Calculated properties

rev-vdW-DF2//r²SCAN+rVV10 gives the reaction La* + 3 F* + CH3SH(g) → La vacancy + LaF2(SCH3)(g) + HF(g) at a top La atom (originally bonded to 9 F) on (0001) LaF$_{3}$ surface (cell area 1.33 nm²) (remark: r2SCAN+rVV10 missed its lab check on which materials etch) a total reaction energy per atom removed of 6.31 eV.
r²SCAN molecular dynamics gives one impact of a neutral 25 eV He atom on uncovered W(100) substrate (normally incident, aimed 0.70 Å from a top-layer W atom and 1.57 Å from one 1.5 Å deep, substrate temperature 0 K, depths relative to the highest substrate atom, negative above it) (remark: one trajectory, not a mean) a kinetic energy of the substrate at t = 10.8 fs of 0.78 eV, a kinetic energy of the substrate at t = 12.8 fs of 0.84 eV, a kinetic energy of the substrate at t = 18.9 fs of 0.83 eV, a kinetic energy of the substrate at t = 25 fs of 0.76 eV, a kinetic energy of the substrate at t = 31.4 fs of 1.07 eV and a kinetic energy of the substrate at t = 37.2 fs of 0.92 eV.
RPBE//r²SCAN+rVV10 gives the reaction Al (adatom) + Si (top layer) → Al (top layer) + Si (adatom) (an adatom's exchange into the top layer) on clean Si(001)-(2×1) surface, ε$_{xx}$ = ε$_{yy}$ = +1.5% (surface supercell of 2.44 nm²) (remark: not checked against measurements; a bare dimer is flat rather than buckled in some state; on this stretched face a flat dimer may be lower) a reaction energy of 0.46 eV and a ΔE$_{r}$ (product at best site found) of 0.17 eV.
RPBE on r²SCAN geometries gives Li on Rh's site at the intrinsic stacking fault on (111) in Rh in Fm-3m (remark: not checked against measurements) an E$_{seg}$ at the site nearest the fault plane, negative for binding of -0.203 eV.
binary-encounter-Bethe (BEB) theory on Hartree-Fock orbitals with an ωB97M-V threshold predicts that gaseous In(dmp) (name: (3-dimethylaminopropyl)indium) (remark: not checked against measurements) has a Maxwellian electron-impact ionization rate coefficient at T$_{e}$ = 2 eV of 1.8e-15 m³/s, a Maxwellian electron-impact ionization rate coefficient at T$_{e}$ = 3 eV of 8.4e-15 m³/s, a Maxwellian electron-impact ionization rate coefficient at T$_{e}$ = 5 eV of 3.7e-14 m³/s and a Maxwellian electron-impact ionization rate coefficient at T$_{e}$ = 10 eV of 1.5e-13 m³/s.
PBE0-D3(BJ)/SMD//B3LYP-D4 predicts that the aqueous cleavage of the Si-O bond of SiF3-OH by OH⁻ (microsolvated by 3 extra waters, 1 mol/L etchant, associative route, not the most favorable path found) (remark: this method missed its lab check) has a Gibbs free energy barrier at 25 °C (largest rise from the reactants or any preceding minimum) of 65.8 kJ/mol.
RPBE//r²SCAN+rVV10 gives butanethiol adsorbed on Cu(100), with half a layer of Cl in fourfold hollows (c(2×2)) (1.01 nm² cell) (remark: not checked against measurements) a ΔE$_{ads}$ for the molecularly adsorbed state (negative = stable) of 0.29 eV.
r2SCAN predicts that interstitial Ta in CoSi2 in Fm-3m has a relaxation volume in a 192-site supercell of 17.8 Å³, a distance from the point-defect atom to the closest silicon atom of 2.52 Å and a Bader charge of the Ta defect atom of 1.09 e.
HSE06 gives a Ru$_\text{Mo}$ center in rhombohedral molybdenum disulphide (chemical potentials referenced to the elemental phases) (remark: a lower state may be missing; a hybrid suits this metal reservoir poorly; not checked against measurements) a charge-state -1 formation energy (E$_{F}$ at the VB maximum) of 3.85 eV.
TASK on r²SCAN geometries gives Ia-3 In$_{2}$O$_{3}$ containing 1.9×10²¹ Ge atoms/cm³ in place of 6.25% of the In atoms (r2SCAN cell dimensions of the dopant-free crystal, periodic neutral dopants on 6-coordinate sites with O ligands, local point group -3, spin-orbit effects excluded) (remark: not checked against measurements; another form is close in energy, and other methods may prefer it) a Fermi velocity relative to that of the undoped band, corrected for supercell zone folding of 1, a Bloch character of the unfolded band at the Fermi energy of 95 %, a Ge character of the band at the Fermi surface of 4.2 % and a projected weight of the undoped band on the atom to be replaced, at the Fermi surface of 3.4 %.
HSE06 predicts that Sb on Si's site next to Se on Si's site in diamond cubic Si in Fd-3m (net spin 0 μB at charge +1 and 1 μB at charge 0) (remark: it has rearranged away from the named sites; such energies were too low in their lab check) has an E$_{em}$ for electron capture at q = +1 (vertical, if radiative) of 0.07 eV, a vertical defect-to-conduction-band transition energy, initial charge 0 of 0.15 eV, a classical (Franck-Condon) emission energy for radiative hole capture at charge 0 of 0.99 eV and an E$_{opt}$ (vertical), hole photoionization to the valence band from charge +1 of 1.07 eV.
LDA gives perovskite SrZrO3 ((001) film at +3% biaxial strain, space group Pnma) (remark: not checked against measurements) a strain-induced energy change ΔE from the zero-stress state of 116.9 meV per formula unit and an average in-plane stress σ$_{avg}$ (> 0 for tension) of 9.3 GPa.
r2SCAN predicts that a Zn atom (neighbours O at 1.96, 2.03, 2.04 and 2.07 Å; nearest metal Zn at 3.05 Å; 2.4 Å from the defect) at interstitial H (charge +1; as a hydroxyl; nearest metals Zn at 2.4 Å, Zn at 2.4 Å, Zn at 2.6 Å, Zn at 2.8 Å and Zn at 2.8 Å) in a-Ga-Zn-O (cation ratio Ga:Zn = 1:5) (remark: such values missed their lab check; a learned potential made the glass; includes a lasting rearrangement of the glass) has a ⁶⁷Zn NQCC (C_Q) of 18.5 MHz and a η (EFG) of 0.69.
B2GP-PLYP-D3(BJ)//ωB97X-D3(BJ) gives gaseous TiI2 (name: titanium diiodide) (remark: not checked against measurements; probably a little low, as the bonds to iodine come out too short) a vertical electron affinity (VEA) of 1.38 eV.
PBEsol on HSE06 geometries gives F$_\text{O}$-N$_\text{O}$ in beta-gallium(III) oxide (charge +1, spin 1/2, on the O site with 3 Ga at a mean 1.91 Å and the O site with 3 Ga at a mean 1.87 Å, about C1 symmetry, nucleus: Ga with 4 O at 1.83 to 1.89 Å, 3.41 Å from the atom with the most spin) (remark: the isotropic part lacks core polarization) a ⁶⁹Ga isotropic hyperfine coupling of -9.66 MHz and a ⁶⁹Ga anisotropic hyperfine parameter b (A∥ = a + 2b) of 0.45 MHz.
HSE06 ΔSCF predicts that an O atom (bonded to 2 Si at 1.64 Å with an angle of 130°; 3.6 Å from the defect's centre; 1.2 Å into the amorphous SiO2 from the interface) at a Si dangling bond (backed by three Si, a model of the Pb1 centre) (charge 0; spin moment 1 μB; 0.8 Å into the Si from the interface) in a stack of SiO2 on Si(001) (model 4) (remark: atoms' shifts narrowly missed their lab check; one small model of the interface; the mean of any spin-split line) has an E$_{B}$ − ⟨E$_{B}$⟩ for O 1s (average taken inside the amorphous SiO$_{2}$ without the defect) of -0.64 eV.
DD-RSH-CAM predicts that a H$_\text{O}$ center in zircon-type ZrSiO$_{4}$ (remark: the carriers may be the host's own; this method missed its lab check on levels) has an emission linewidth at 300 K for hole capture by the 0 charge state of 0.74 eV.
ωB97X-D3(BJ) predicts that gaseous Mg(iPr-amd)2 (name: bis(N,N'-diisopropylacetamidinato)magnesium) has a zero-point energy E$_{ZP}$ of 13.379 eV.
transition-state theory on rev-vdW-DF2//r²SCAN+rVV10 predicts that the reaction N-AlMe(OiPr)* + H → N-AlMe* + iPrOH (ligand's removal by a hydrogen atom; following N-H* + AlMe2(OiPr) → N-AlMe(OiPr)* + CH4; the grafted Al is bonded to one N and one NH2 of the surface) on AlN(10-10), with one NH2 on each top Al and one H on each top N (0.93 nm² cell) (remark: not checked against measurements; the products lie above the transition state) has a base-10 logarithm of the per-site rate (s⁻¹, per free site) of barrier crossing from the gas at 1 Torr and 100 °C of 1.4, a base-10 logarithm of the per-site rate (s⁻¹, per free site) of barrier crossing from the gas at 1 Torr and 200 °C of 2.1, a base-10 logarithm of the per-site rate (s⁻¹, per free site) of barrier crossing from the gas at 1 Torr and 300 °C of 2.5, a base-10 logarithm of the per-site rate (s⁻¹, per free site) of barrier crossing from the gas at 1 Torr and 400 °C of 2.8, a log10 of the rate constant in s⁻¹ from the adsorbed state at 100 °C of 5.5 and a log10 of the rate constant in s⁻¹ from the adsorbed state at 200 °C of 7.1.
r²SCAN on r²SCAN+rVV10 geometries predicts that a C atom (bonded to 2 H and 2 C) of intact adsorbed CpH on adsorbate-free Ir (111) facet (coverage = 0.98/nm2) has a Bader atomic charge q(C) in the electronic ground state of 0.02 e, a q$_{Bader}$(C) with the core hole (hole charge included) of -1.09 e and a core-hole-induced increase in the adsorbate's Bader electron count (overestimates CT) of 0.67.
r²SCAN+rVV10//rev-vdW-DF2 predicts that the decomposition of surface-bound RuO(CH$_{2}$CHCHCH$_{2}$) to surface-bound Ru(CH$_{2}$CHCHCH$_{2}$) and oxygen adatom on Ru(0001) (remark: this method puts whole depositions too far uphill) has a reaction energy for separately adsorbed reactants and products of -0.33 eV.
LAK on r²SCAN geometries predicts that an O atom (neighbours Ga at 1.88 Å (which has 4 O), Ga at 1.92 Å (3 O), Ga at 1.96 Å (5 O); 2.39 Å from the defect) at an O vacancy (charge +1; the missing O was bonded to 1 In and 2 Ga; nearest metals Ga at 1.5 Å, Ga at 2.5 Å, In at 2.6 Å, In at 3.4 Å and Ga at 3.6 Å) in a-In-Ga-O (cation ratio In:Ga = 1:5) (remark: a learned potential made the glass; this form is never the stable one in HSE06) has a s-orbital spin population in the atom's PAW sphere of 0.009 electrons and a p spin population ρ$_{p}$ inside the atom's PAW sphere of 0.054 electrons.
r²SCAN-D4/SMD//B3LYP-D4 with no outer waters gives the aqueous conversion of [Sr(C4H4O6)(H2O)7] (capped square antiprismatic, singlet, ligand bound by 2 carboxyl O, protonated at alcohol O ×2) to [Sr(C4H4O6)(H2O)6] (dodecahedral, singlet, ligand bound by 2 carboxyl O, protonated at alcohol O ×2) (balanced by liquid water; ligand, in any protonation state: L-tartrate) (remark: not checked against measurements) a ΔG° at 25 °C of -9.2 kJ/mol.
r2SCAN predicts that a Ga atom (bonded to 4 O; 3.06 Å from the defect) at interstitial H (charge -1; as a hydroxyl; nearest metals Ga at 2.4 Å, Zn at 2.4 Å, Ga at 2.7 Å, Ga at 2.8 Å and Ga at 2.8 Å) in amorphous Ga-Zn oxide (Ga:Zn = 1:1) (remark: not checked against measurements; a learned potential made the glass; metals trap two of the electrons, and in HSE06 such forms are almost never as stable as charge +1; includes a lasting rearrangement of the glass; without the cell's charged background, about 0.2 eV higher per unit of positive charge; with the core hole its sign may differ) has a Ga 1s binding energy shift in the initial-state approximation, relative to the Ga mean in the pristine film of 0.17 eV and a ΔE$_{B}$(Ga 1s, initial state) with respect to the same site in the defect-free cell of -0.01 eV.